Calculated properties

## gas-phase NCO⁺ formation via e⁻ + P(NCO)3 → P(NCO)2 + NCO⁺ + 2e⁻
ωB97M-V//ωB97X-D3(BJ) results
remark: not checked against measurements
thermochemical threshold energy at 0 K: 15.32 eV

## the gas-phase dissociative electron attachment e⁻ + SiMe2Cl2 → SiMe2Cl + Cl⁻
B2GP-PLYP-D3(BJ)//ωB97X-D3(BJ) results
remark: not checked against measurements
thermochemical threshold energy at 0 K: 1.36 eV

## gas-phase dissociative electron attachment e⁻ + Ru(cod)(CO) → Ru(CO)⁻ + cod, cod: 1,5-cyclooctadiene
ωB97M-V//ωB97X-D3(BJ) results
remark: not checked against measurements
thermochemical threshold energy at 0 K: 1.57 eV

## Br⁻ + TiO⁺ ion-pair channel of gas-phase TiOBr under electron impact
r2SCAN-D4//ωB97X-D3(BJ) results
remark: not checked against measurements
thermochemical threshold energy at 0 K: 7.65 eV

## the gas-phase ion-pair formation e⁻ + C2H3Cl → CHClCH⁺ (rearranged) + H⁻ + e⁻, parent molecule: chloroethylene
r2SCAN-D4//ωB97X-D3(BJ) results
remark: not checked against measurements
thermochemical threshold energy at 0 K: 11.89 eV

## gas-phase dissociative ionization e⁻ + ZrCpH3 → ZrH3⁺ + Cp + 2 e⁻
ωB97M-V//ωB97X-D3(BJ) results
remark: not checked against measurements
thermochemical threshold energy at 0 K: 12.09 eV

## dissociative attachment (e + Ir(NO) → NO⁻ + Ir, gas phase)
CCSD(T)//ωB97X-D3(BJ) results
remark: not checked against measurements; some of this molecule's thresholds have a large triples correction; includes a large, rough spin-orbit shift
thermochemical threshold energy at 0 K: 2.91 eV

## gas-phase ion-pair formation e⁻ + ZnMe(SiH3) → Zn(SiH3)⁺ + CH3⁻ + e⁻
ωB97M-V//ωB97X-D3(BJ) results
remark: not checked against measurements
thermochemical threshold energy at 0 K: 9.79 eV

## gas-phase dissociative electron attachment e⁻ + SnCp(OH) → SnCp⁻ (rearranged) + OH
PBE0-D3(BJ)//ωB97X-D3(BJ) results
remark: not checked against measurements
thermochemical threshold energy at 0 K: 3.03 eV

## dissociative ionization of gas-phase IrOF2 by electron impact to give IrF2⁺ + O + 2e⁻
B2GP-PLYP-D3(BJ)//ωB97X-D3(BJ) results
remark: not checked against measurements
thermochemical threshold energy at 0 K: 14.98 eV

## the gas-phase dissociative electron attachment e⁻ + AlMe3(AsH3) → AlMe2(AsH3)⁻ + CH3
PBE0-D3(BJ)//ωB97X-D3(BJ) results
remark: not checked against measurements
thermochemical threshold energy at 0 K: 2.71 eV

## the gas-phase ion-pair formation e⁻ + Ru(allyl)Cl(CO) → RuCl(CO)⁻ + allyl⁺ + e⁻
ωB97M-V//ωB97X-D3(BJ) results
remark: not checked against measurements
thermochemical threshold energy at 0 K: 8.75 eV